Computed values

Q: What does r2SCAN meta-GGA give for an O atom (bonded to 2 In and 2 Zn; 2.79 Å from the defect) at an O vacancy holding one H (charge -1; as H on metal; the missing O was bonded to 2 In, 1 Ga and 1 Zn; nearest metals Ga at 1.8 Å, In at 2.1 Å, In at 2.2 Å, Zn at 2.2 Å and In at 3.5 Å) in a-In–Ga–Zn–O with cation ratio In:Ga:Zn = 5:1:3 (remark: not checked against measurements; a learned potential made the glass; it may ionize in a larger cell; metals trap two of the electrons, and in HSE06 such forms are almost never as stable as charge +1; without the cell's charged background, about 0.2 eV higher per unit of positive charge; with the core hole its sign may differ)?
A: The initial-state O 1s binding-energy shift (relative to its element's mean in the defect-free film) is -0.46 eV and the initial-state O 1s binding-energy shift (relative to the same atom without the defect) is -0.06 eV.

Task: estimate the r2SCAN molecular dynamics result for the recoil ejection of HfCl3 from the surface of initially bare monoclinic HfO2(-111), then modified (O replaced by 2 Cl: 5.3 per nm²) (kick along the outward normal to the group HfCl3 as a whole, which has 3 Hf-Cl bonds to the surface and whose Hf lies 1.59 Å below the highest atom, 1.31 nm² cell at 0 K, one trajectory after a recoil of 1.694 eV, the departing fragment being the kicked atoms with any ligands that hung on them, less any that have broken away) (remark: may be off, as the trajectory didn't conserve energy well).
Answer: greatest force pulling the departing fragment back 2.28 eV/Å and rise of the departing fragment at the greatest force 0.69 Å

Q: What does r2SCAN+rVV10 give for a surface O atom (bonded to 2 Ga, and to Si of the adsorbate; level with the adsorbate-free surface's top heavy atom; one of 2 alike) beside reacted SiH2Cl2 (split into SiH2 (on O) and 2 × Cl (on Ga)) on clean (010) surface of β-Ga₂O₃ (coverage 0.73 × 10¹⁴ cm⁻²) (remark: the surface is metastable, as it has a lower form; other products may be lower)?
A: The shortest bond length O-Ga is 1.97 Å, the longest bond length O-Ga is 1.99 Å and the bond length O-Si (to the adsorbate) is 1.66 Å.

Q: What does r2SCAN+rVV10//rev-vdW-DF2 give for Co(CO)₄* → Co(CO)₃* + CO* on the Co/Si-terminated CoSi(100) surface with 20.5 preadsorbed Co atoms/nm² (1.17 nm² of surface per periodic cell) (remark: the same calculation in rev-vdW-DF2 missed its lab check on clean surfaces' barriers; the energy of spin polarization is rev-vdW-DF2's; the slab's lower magnetic state isn't used; the top lies below the separated reactants or products)?
A: The energy of the transition state relative to the gas-phase reactant is -5.42 eV.

Task: estimate the ωB97X-D3(BJ) result for gaseous NbCl5(NMe3) (name: pentachloro(trimethylamine)niobium).
Answer: largest Cl-Nb-N angle 175 degrees

Task: estimate the r2SCAN meta-GGA result for an interstitial O2 molecule in amorphous Ga-Zn oxide (Ga:Zn = 5:1) (charge -1, as a superoxide ion, with O bonded to Ga at 2.13 Å, and O bonded to Ga at 2.04 Å, Ga at 2.18 Å) (remark: a learned potential made the glass).
Answer: O-O bond length 1.326 Å, highest harmonic wavenumber of the defect's atoms, with the host held 1168 cm-1 and mean Bader charge of that O -0.41 e

Q: What does TASK give for the Ga_Si substitutional defect near the Si₃N₄/GaN interface, polar-face model (Ga-face (0001) GaN/a-Si₃N₄ interface 1, site 2.6 Å into the Si₃N₄, bonded to 4 N) (remark: one site in one model; one charge is only metastable; the glass itself may hold the carrier; the defect moves or rebonds away from this site; the same calculation in HSE06 missed its lab check)?
A: The transition level above valence band of GaN (0/-1) is 0.36 eV.

Task: estimate the r2SCAN meta-GGA result for the Co-Cl complex formed by replacing two Cu atoms with one Co and one Cl in cubic copper (Fm-3m) (supercell size: 108 sites).
Answer: Co-Cl distance (in the most stable configuration found) 2.37 Å

Q: What does r2SCAN + defect scattering theory give for a nearest-neighbor Cᵢ–V_Al pair in trigonal Cu₂Al₃ (P-3m1) (empty 1a site of the Al sublattice) (remark: not checked against measurements; only metastable, as the same atoms are lower as a pair)?
A: The residual resistivity in the dilute limit (averaged over directions) is 39.9 μΩ cm per at.%, the residual resistivity in the dilute limit (along a) is 36.1 μΩ cm per at.% and the residual resistivity in the dilute limit (along c) is 47.3 μΩ cm per at.%.

Q: What does RPBE on r2SCAN geometries give for a Li_Al center in cubic Mo₃Al (Pm-3n) (remark: not checked against measurements)?
A: The solution energy (against bulk Li and bulk Al) is 1.96 eV.

Task: estimate the RPBE on r2SCAN geometries result for vacancy-assisted Mg migration in orthorhombic dinickel silicide (Pnma) (substitutional on the Ni site, paired with a Ni vacancy, b < a < c setting) (remark: not checked against measurements; activation energies built on it missed their lab check).
Answer: migration barrier (along [100]) 1.42 eV, upper bound on the migration barrier (within the (001) plane) 1.46 eV, upper bound on the migration barrier (in all three dimensions) 1.75 eV and top of the highest hop in which the guest moves (above the lowest guest-vacancy pair) 1.29 eV

Q: What does TASK on r2SCAN geometries give for In-site-doped In₂O₃ (Ia-3) with [Y]/([Y] + [In]) = 1.56% (4.8×10²⁰ cm⁻³) (uncharged dopants in a regular array, each next to 6 oxygen atoms, r2SCAN lattice as before doping, point symmetry 2 at the dopant, SOC ignored) (remark: not checked against measurements; another form is close in energy, and other methods may prefer it)?
A: The shift of the valence band edge on doping (aligned at the host's cores) is -0.008 eV, the spectral weight kept by the valence band edge is 99 %, the share of the valence band edge on Y is 0.0 %, the shift of the conduction band edge on doping (aligned at the host's cores) is 0.049 eV, the spectral weight kept by the conduction band edge is 98 % and the share of the conduction band edge on Y is 0.3 %.